r2SCAN meta-GGA run on additional molybdenum atom in the amorphous In2O3 matrix, total cell charge +6, mean over cells of the lowest-energy site (remark: this method missed its lab check; a learned potential made the glass) finished: distance from Mo to its nearest atom = 1.77 Å
r2SCAN on r2SCAN+rVV10 geometries run on free-standing (001) slab of polar orthorhombic (Pca21) ZrO2 with 6 cation layers, polar axis c, with 2 × (OH⁻ added on the positive face and H⁺ added on the negative face) per 27 Å² cell, faces named by its polarization as cut (remark: not checked against measurements) finished: energy of the crystal that it was cut from relative to the bulk monoclinic (P21/c) phase = 50.0 meV per cation
ωB97M(2) with measured sublimation enthalpies run on the reaction Mo(PhMe)2(g) + 3 NH3(g) → Mo(s) + 11/2 C2H4(g) + 3 HCN(g) (remark: the same calculation in ωB97M-V missed its lab check) finished: reaction enthalpy at 298 K = 6.56 eV
r2SCAN+rVV10 run on clean ruthenium (0001) surface, reaction Ru(tmm)(CO)3 → C7H5O3Ru* + H* (by C-H scission; Ru(tmm)(CO)3 = tricarbonyl(trimethylenemethane)ruthenium) at a full inhibitor layer of methanethiol (bound by MeSH → CH3S* + ½ H2; 6.3 per nm²), less one molecule per cell,, slab cell with a surface area of 1.57 nm² (remark: not checked against measurements; other bonds change too; the inhibitors move aside, over an unknown barrier) finished: reaction energy (from the separated reactants to the adsorbed products) = -0.66 eV
HSE06-D3(BJ)//r2SCAN+rVV10 run on AlN(0001), with NH2 on three in four of the top Al atoms and NH3 on the rest, trichloro(cyclopentadienyl)hafnium adsorbed, 1.00 nm² cell (remark: not checked against measurements; the polar slab has an unscreened field) finished: molecular adsorption energy (negative if bound) = -0.74 eV
HSE06-D3(BJ)//r2SCAN+rVV10 run on H/Si(100)-(2×1) with H-Si-Si-H dimers, etch step (*Si)2(*SiH)SiF + HF(g) + H2O(g) → (*Si)2SiF2 + *SiH2 + H2O(g) (HF breaking the Si-Si dimer bond, with H2O as the proton's relay; biaxially strained by -2%), 1.14 nm² slab model (remark: r2SCAN+rVV10 missed its lab check on barriers) finished: activation barrier (from the adsorbed state) = 1.13 eV, transition-state energy (relative to the separated reactants) = 0.40 eV, reverse barrier (from the adsorbed products) = 1.91 eV
rev-vdW-DF2//r2SCAN+rVV10 run on rearranged form of hydroxylated hexagonal La2O3(0001), with OH, after replacing 0.8 OH per nm² by F, reaction OH(surface) + HF(g) → F(surface) + H2O(g), 1.20 nm² cell (remark: not checked against measurements) finished: mean reaction energy (from zero up to this coverage) = -0.89 eV
ωB97M-V/C-PCM//B3LYP-D4 run on aqueous oxidation of the Si-Si bond of SiH-Si under the dimer of a nine-atom cage cut from Si(100) and capped with H (a cluster model of silicon) by H2O2, alternative to the lowest reaction path found, via single-step oxidation, 3 extra explicit waters, c(etchant) = 1 mol/L (remark: this method missed its lab check) finished: Gibbs energy barrier at 25 °C (largest rise from the reactants or any minimum reached first) = 139.7 kJ/mol